Computed values

Task: estimate the r²SCAN + spin-orbit coupling result for V4FePt5 [P4/mmm].
Answer: orbital contribution to the Fe magnetic moment with spins oriented along the c axis 0.067 μB

Q: What does r²SCAN + spin-orbit coupling give for MoCr2Ni9 [P4/mmm]?
A: The orbital contribution to the Mo magnetic moment with spins oriented along the c axis is -0.027 μB, the orbital contribution to the Cr magnetic moment with spins oriented along the c axis is 0.011 μB and the orbital magnetic moment of chromium with spins along the a axis is 0.007 μB.

Task: estimate the r²SCAN + spin-orbit coupling result for FrCr3Se3 [P63/m].
Answer: orbital contribution to the Cr magnetic moment with spins oriented along the c axis -0.002 μB, orbital contribution to the Se magnetic moment with spins oriented along the c axis 0.004 μB and orbital magnetic moment of chromium with spins along the a axis 0.000 μB

Task: estimate the r²SCAN + spin-orbit coupling result for Hf2Co2Ga [P4/mbm].
Answer: orbital contribution to the Hf magnetic moment with spins oriented along the c axis -0.001 μB and orbital magnetic moment of hafnium with spins along the a axis 0.004 μB